## (100) surface of Si0.5Ge0.5 in the 2×1 reconstruction with one Cl at each end of every dimer, etch step H(g) → H (on the site's neighbour Si), with none of the surface's bonds parted (the first reaction of H• near the Si-Si back bond of (*Si)2SiCl2; once the site has reacted with 1 Cl2), near the site: one Si that starts bonded to Si at 2.33, Si at 2.35, Si at 2.35 and Ge at 2.41 Å, 1.22 nm² cell
r²SCAN+rVV10 results
remark: includes the strain of a crowded layer; one random arrangement of the alloy
length of the newly formed Si–H bond in the product: 1.55 Å